{"compound": "C5H12ClN", "space_group": "P21/c", "method": "r²SCAN+rVV10", "C 2p PDOS per atom integrated over occupied states": 3.1, "barycentre of the filled part of the C 2p band referenced to the valence band edge Ev [eV]": -4.66, "H 1s PDOS per atom integrated over occupied states": 0.7, "barycentre of the filled part of the H 1s band referenced to the valence band edge Ev [eV]": -5.16, "N 2p PDOS per atom integrated over occupied states": 3.1, "barycentre of the filled part of the N 2p band referenced to the valence band edge Ev [eV]": -5.87}
{"compound": "VCrCoIr", "space_group": "#47", "method": "DFT (r2SCAN)", "Ir 5d PDOS per atom integrated over occupied states": 7.9, "centroid of the occupied Ir 5d PDOS (EF = 0) [eV]": -3.89}
{"compound": "La3NS3", "space_group": "#62", "method": "DFT (r2SCAN)", "La 5d PDOS per atom integrated over occupied states": 1.7, "barycentre of the filled part of the La 5d band referenced to the valence band edge Ev [eV]": -2.69, "La 4f PDOS per atom integrated over occupied states": 0.2, "barycentre of the filled part of the La 4f band referenced to the valence band edge Ev [eV]": -1.07, "N 2p PDOS per atom integrated over occupied states": 3.9, "barycentre of the filled part of the N 2p band referenced to the valence band edge Ev [eV]": -0.81}
{"compound": "Ba8RhPt2Sb", "space_group": "#10", "method": "DFT (r2SCAN)", "Ba 5p PDOS per atom integrated over occupied states": 6.0, "centroid of the occupied Ba 5p PDOS (EF = 0) [eV]": -14.17, "Rh 4d PDOS per atom integrated over occupied states": 9.1, "centroid of the occupied Rh 4d PDOS (EF = 0) [eV]": -1.67, "Pt 5d PDOS per atom integrated over occupied states": 9.6, "centroid of the occupied Pt 5d PDOS (EF = 0) [eV]": -2.83}
{"compound": "Rb2KAg3P2", "space_group": "#166", "method": "r²SCAN+rVV10", "Rb 4p PDOS per atom integrated over occupied states": 6.0, "barycentre of the filled part of the Rb 4p band referenced to the valence band edge Ev [eV]": -11.36, "K 3p PDOS per atom integrated over occupied states": 6.0, "barycentre of the filled part of the K 3p band referenced to the valence band edge Ev [eV]": -15.01, "Ag 4d PDOS per atom integrated over occupied states": 9.8, "barycentre of the filled part of the Ag 4d band referenced to the valence band edge Ev [eV]": -3.98}
{"compound": "C14H18I2N2", "space_group": "#14", "method": "r²SCAN+rVV10", "I 5p PDOS per atom integrated over occupied states": 5.8, "barycentre of the filled part of the I 5p band referenced to the valence band edge Ev [eV]": -0.14}
{"compound": "Li3Co(CO3)(PO4)", "space_group": "P21/m", "method": "r²SCAN+U", "O 2p PDOS per atom integrated over occupied states": 5.0, "barycentre of the filled part of the O 2p band referenced to the valence band edge Ev [eV]": -3.55}
{"compound": "CsCdVBr6", "space_group": "#5", "method": "r²SCAN+U+rVV10", "Cs 5p PDOS per atom integrated over occupied states": 6.0, "barycentre of the filled part of the Cs 5p band referenced to the valence band edge Ev [eV]": -6.93, "Cd 4d PDOS per atom integrated over occupied states": 10, "barycentre of the filled part of the Cd 4d band referenced to the valence band edge Ev [eV]": -7.17, "V 3d PDOS per atom integrated over occupied states": 3.4, "barycentre of the filled part of the V 3d band referenced to the valence band edge Ev [eV]": -1.52}
{"compound": "Ca2Ir2InGa3", "space_group": "Cm", "method": "DFT (r2SCAN)", "Ir 5d PDOS per atom integrated over occupied states": 8.3, "centroid of the occupied Ir 5d PDOS (EF = 0) [eV]": -2.52, "In 5s PDOS per atom integrated over occupied states": 1.2, "centroid of the occupied In 5s PDOS (EF = 0) [eV]": -5.72, "In 5p PDOS per atom integrated over occupied states": 2.2, "centroid of the occupied In 5p PDOS (EF = 0) [eV]": -2.98}
{"compound": "Cu3OF5", "space_group": "#2", "method": "DFT (r2SCAN)", "Cu 3d PDOS per atom integrated over occupied states": 9.0, "centroid of the occupied Cu 3d PDOS (EF = 0) [eV]": -2.75, "O 2p PDOS per atom integrated over occupied states": 5.0, "centroid of the occupied O 2p PDOS (EF = 0) [eV]": -2.86, "F 2p PDOS per atom integrated over occupied states": 5.7, "centroid of the occupied F 2p PDOS (EF = 0) [eV]": -4.73}
{"compound": "EuTeO4", "space_group": "#3", "method": "DFT (r2SCAN)", "Eu 5d PDOS per atom integrated over occupied states": 0.9, "centroid of the occupied Eu 5d PDOS (EF = 0) [eV]": -4.38, "Eu 4f PDOS per atom integrated over occupied states": 6.5, "centroid of the occupied Eu 4f PDOS (EF = 0) [eV]": -0.82, "Te 5s PDOS per atom integrated over occupied states": 1.0, "centroid of the occupied Te 5s PDOS (EF = 0) [eV]": -10.07}
{"compound": "ScCu12", "space_group": "I4/mmm", "method": "DFT (r2SCAN)", "Sc 3d PDOS per atom integrated over occupied states": 1.8, "centroid of the occupied Sc 3d PDOS (EF = 0) [eV]": -2.44, "Cu 3d PDOS per atom integrated over occupied states": 9.8, "centroid of the occupied Cu 3d PDOS (EF = 0) [eV]": -3.11}